DFT results

With r²SCAN, we obtain for GaSc₄PSe₂ (#10) an interband imaginary permittivity ε″ at 3 eV of 9.1 and an interband imaginary permittivity ε″ at 5 eV of 7.8.